First-principles data

| Crystal | Symmetry | Case | Functional | Remark | WF [eV] |
|---|---|---|---|---|---|
| InNp2Pt2(100) surface | P4/mbm | 7.6 Å thick film | vdW-DF2 | not the ground state | 3.66 |